{"formula": "clean TiN(100)", "case": "surface N atom (bonded to 2 Ti, and to N of the adsorbate; 1.1 Å above the adsorbate-free surface's top heavy atom) beside adsorbed atomic N, coverage 0.86 per nm²", "xc": "r²SCAN+rVV10", "remark": "a bond of the surface opens", "length of the N–Ti bond [angstrom]": 2.02, "N–N bond length to the adsorbate [angstrom]": 1.40}